Computed values

## Ni(CO)4 adspecies on the Si termination of NiSi2(111)
rev-vdW-DF2 results
r(Ni–C) within the adsorbate: 1.81 angstrom
r(C–O) within the adsorbate: 1.15 angstrom